## VRuAu (P4/nmm)
DFT (r2SCAN) results
imaginary part of the dielectric constant due to interband transitions at 3 eV: 24
imaginary part of the dielectric constant due to interband transitions at 5 eV: 8.3

## Zr4ZnO2 (Cmcm)
DFT (r2SCAN) results
imaginary part of the dielectric constant due to interband transitions at 3 eV: 15
imaginary part of the dielectric constant due to interband transitions at 5 eV: 6.8

## Pd8CuSi2 (C2/m)
DFT (r2SCAN) results
imaginary part of the dielectric constant due to interband transitions at 0.5 eV: 71
imaginary part of the dielectric constant due to interband transitions at 0.75 eV: 47
imaginary part of the dielectric constant due to interband transitions at 1 eV: 32
imaginary part of the dielectric constant due to interband transitions at 1.25 eV: 27
imaginary part of the dielectric constant due to interband transitions at 1.5 eV: 24
imaginary part of the dielectric constant due to interband transitions at 2 eV: 16

## MnGeON (P4/nmm)
r2SCAN+rVV10 results
imaginary part of the dielectric constant due to interband transitions at 0.5 eV: 7.3
imaginary part of the dielectric constant due to interband transitions at 0.75 eV: 4.9
imaginary part of the dielectric constant due to interband transitions at 1 eV: 3.6
imaginary part of the dielectric constant due to interband transitions at 1.25 eV: 2.9
imaginary part of the dielectric constant due to interband transitions at 1.5 eV: 2.7
imaginary part of the dielectric constant due to interband transitions at 2 eV: 3.4

## BaPtAl4Ge2 (R-3m)
DFT (r2SCAN) results
imaginary part of the dielectric constant due to interband transitions at 0.5 eV: 24
imaginary part of the dielectric constant due to interband transitions at 0.75 eV: 17
imaginary part of the dielectric constant due to interband transitions at 1 eV: 10
imaginary part of the dielectric constant due to interband transitions at 1.25 eV: 12
imaginary part of the dielectric constant due to interband transitions at 1.5 eV: 17
imaginary part of the dielectric constant due to interband transitions at 2 eV: 19

## CoNi2Sn4 (C2/m)
DFT (r2SCAN) results
imaginary part of the dielectric constant due to interband transitions at 0.5 eV: 48
imaginary part of the dielectric constant due to interband transitions at 0.75 eV: 26
imaginary part of the dielectric constant due to interband transitions at 1 eV: 24
imaginary part of the dielectric constant due to interband transitions at 1.25 eV: 25
imaginary part of the dielectric constant due to interband transitions at 1.5 eV: 22
imaginary part of the dielectric constant due to interband transitions at 2 eV: 20

## Rb2Tl2Te3 (C2/m)
r2SCAN+rVV10 results
imaginary part of the dielectric constant due to interband transitions at 0.5 eV: 10
imaginary part of the dielectric constant due to interband transitions at 0.75 eV: 8.7
imaginary part of the dielectric constant due to interband transitions at 1 eV: 9.6
imaginary part of the dielectric constant due to interband transitions at 1.25 eV: 13
imaginary part of the dielectric constant due to interband transitions at 1.5 eV: 13
imaginary part of the dielectric constant due to interband transitions at 2 eV: 3.8

## Y2CuZn3Al4 (P-4m2)
DFT (r2SCAN) results
imaginary part of the dielectric constant due to interband transitions at 3 eV: 17
imaginary part of the dielectric constant due to interband transitions at 5 eV: 7.4